At the PBE level, rhombohedral ordered PbS<sub>0.75</sub>Se<sub>0.25</sub>(11-20) (R-3m) (8.6-Å-thick slab) shows a surface energy γ of 0.24 J m-2.
According to LDA, orthorhombic Ba<sub>2</sub>Sn(010) (Pnma) (11.4-Å-thick slab) (remark: doubtful: it includes the strain energy of another functional's geometry) has a surface energy γ of 0.67 J m-2.
According to LDA, triclinic Cu<sub>2</sub>Al<sub>5</sub>(010) (P-1) (5.7-Å-thick slab) has a surface energy γ of 1.14 J m-2.
According to MACE-MPA-0 (machine-learned potential), the (100) surface of VGeO4 (Cmmm) (6.3 Å film) has a surface energy γ of 0.57 J m-2.
At the EAM (force field) level, the (110) surface of FeCo2Ni3 (P4mm) (5.2 Å film) shows a surface energy γ of 1.89 J m-2.
At the PET-MAD-S 1.6 (machine-learned potential) level, trigonal BaTlSiH(11-20) (P3m1) (11.3-Å-thick slab) shows a surface energy γ of 0.69 J m-2.
According to r2SCAN, orthorhombic TiPtGe<sub>2</sub>(100) (Pmn2<sub>1</sub>) (5.5-Å-thick slab) (remark: doubtful: it includes the strain energy of another functional's geometry) has a surface energy γ of 1.51 J m-2.
According to PET-OMat-S (machine-learned potential), the (100) surface of RuNi2Al3 (Cmmm) (4.0 Å film) has a surface energy γ of 1.88 J m-2.
According to PET-OMat-S (machine-learned potential), silicon-II(001) (7.9-Å-thick slab) has a surface energy γ of 0.76 J m-2. When Si (Fd-3m) is measured, the surface energy is 1.24 J/m².
According to PBE, the (11-20) surface of δ-WN (P-6m2) (5.7 Å film) (remark: doubtful: it includes the strain energy of another functional's geometry) has a surface energy γ of 1.67 J m-2.
According to PBEsol, tetragonal Zr<sub>2</sub>N(100) (P4<sub>2</sub>/mnm) (8.1-Å-thick slab) has a surface energy γ of 2.58 J m-2.
At the PBE level, the (110) surface of AlN (F-43m) (13.9 Å film) shows a surface energy γ of 2.22 J m-2.
At the SevenNet-0 (machine-learned potential) level, the (001) surface of WMo2Si6 (C222) (13.2 Å film) shows a surface energy γ of 0.94 J m-2.
According to MACE-MPA-0+D3(BJ) (machine-learned potential), cubic aluminum phosphide(110) (5.8-Å-thick slab) has a surface energy γ of 1.10 J m-2.
At the r²SCAN+rVV10 level, Cu3Au-type Pt<sub>3</sub>Zn(111) (4.5-Å-thick slab) (remark: doubtful: it includes the strain energy of another functional's geometry) shows a surface energy γ of 1.96 J m-2.
According to PET-OMAD-S (machine-learned potential), orthorhombic ordered Sn<sub>0.5</sub>Si<sub>0.5</sub>O<sub>2</sub>(010) (Cmmm) (6.4-Å-thick slab) has a surface energy γ of 1.07 J m-2.
At the PET-OMat-S (machine-learned potential) level, hexagonal manganese antimonide(10-10) (10.6-Å-thick slab) shows a surface energy γ of 0.78 J m-2.
At the PBEsol level, tetragonal chromium monoboride(110) (6.1-Å-thick slab) shows a surface energy γ of 3.31 J m-2.
At the LDA level, the (010) surface of GeSi2N4 (P21/m) (4.4 Å film) shows a surface energy γ of 2.96 J m-2.
At the rSCAN level, trigonal ordered Ga<sub>0.25</sub>Al<sub>0.75</sub>N(11-20) (P3m1) (7.9-Å-thick slab) (remark: doubtful: it includes the strain energy of another functional's geometry) shows a surface energy γ of 2.32 J m-2.
According to PBE, orthorhombic ZrTiN(010) (Cmmm) (7.7-Å-thick slab) has a surface energy γ of 2.39 J m-2.
According to PBE, the (11-20) surface of RbTiPBr2 (P-6m2) (4.2 Å film) (remark: doubtful: it includes the strain energy of another functional's geometry) has a surface energy γ of 0.15 J m-2.
At the PET-OMAD-S+D3(BJ) (machine-learned potential) level, the (010) surface of Sb4Se3Te3 (C2/m) (8.3 Å film) shows a surface energy γ of 0.68 J m-2.
According to PBE, orthorhombic indium monoselenide(010) (Pnnm) (11.1-Å-thick slab) (remark: doubtful: it includes the strain energy of another functional's geometry) has a surface energy γ of 0.41 J m-2.
At the PBE level, tetragonal silicon disulfide(110) (7.6-Å-thick slab) shows a surface energy γ of 0.56 J m-2.
According to PET-OMat-S (machine-learned potential), orthorhombic Pd<sub>2</sub>Zn(010) (Pnma) (4.2-Å-thick slab) has a surface energy γ of 1.29 J m-2.
At the PBEsol level, monoclinic GaAlNP(010) (Cm) (3.5-Å-thick slab) shows a surface energy γ of 0.65 J m-2.
According to PBEsol, trigonal cadmium germanium nitride(11-20) (P3m1) (9.8-Å-thick slab) has a surface energy γ of 0.63 J m-2.
According to r2SCAN, monoclinic MgCd<sub>2</sub>SeTe<sub>2</sub>(010) (Cm) (11.2-Å-thick slab) has a surface energy γ of 0.33 J m-2.
According to LDA, rocksalt calcium telluride(110) (Fm-3m) (20.0-Å-thick slab) has a surface energy γ of 0.83 J m-2.
According to PET-MAD-S 1.6 (machine-learned potential), trigonal Cd<sub>2</sub>PI(11-20) (P3m1) (6.5-Å-thick slab) has a surface energy γ of 0.31 J m-2.
At the PBE level, the (11-20) surface of Hg2SSe (P3m1) (6.4 Å film) (remark: doubtful: it includes the strain energy of another functional's geometry) shows a surface energy γ of 0.12 J m-2.